PET-OMAD-S (machine-learned potential) predicts that ordered Ba₀.₇₅Ca₀.₂₅Se (space group Cmmm) has a volume of 32.8 Å³/atom.
vdW-DF3-opt1 gives Cu2SnBr6 (space group R-3) (at 4 GPa) a volume of 23.3 Å³/atom.
SG4 gives Ta₂NbV₃Mn₆ (space group Cmmm) a volume of 12.7 Å³/atom.
DFT (PBEsol) predicts that ordered In₀.₂Ga₀.₈As (space group Imm2) has a volume of 23.7 Å³/atom.